DFT results

Task: estimate the GGA-PBEsol result for a palladium-for-gold substitution in Mg4AuZn3 [R-3m, rhombohedral] (1/4 substitution).
Answer: N(E) within ~0.4 eV of E_F 0.302 states/eV per atom

Task: estimate the HSE12s result for the (010) surface of Ti5In [Cmmm] (12.5 Å film).
Answer: calculated bandgap 0.00 eV

Q: What does r²SCAN give for the (110) surface of TlCuZrSe3 [Cmcm] (7.4 Å film)?
A: The ionization potential (IP) is 5.28 eV.

Q: What does r2SCAN+rVV10 give for Sc2Ag2Cr3WO16 [P-4m2, tetragonal] (remark: doubtful: it includes the strain energy of another functional's geometry)?
A: The mixing energy relative to ScAgCr2O8 and ScAgW2O8 in the I-4m2 structure is -18.35 meV/atom.

Task: estimate the GGA-PBEsol result for Mg2CoZn3 [R-3m].
Answer: N(E) within ~0.4 eV of E_F 0.461 states/eV per atom

Q: What does PET-OMat-S (machine-learned potential) give for VFe4AlSi2 [R-3m]?
A: The lowest zone-centre optic mode frequency (negative when imaginary) is 196.2 cm-1.

Q: What does r2SCAN+D3(BJ)-ATM give for the (11-20) facet of Sr2Ag6Sn [P-3m1, trigonal] (11.9-Å-thick slab)?
A: The vacuum work function is 3.67 eV.

Task: estimate the optB86b-vdW result for Zr6Ru5Pd [C2/m].
Answer: N(E) within ~0.4 eV of E_F 0.584 states/eV per atom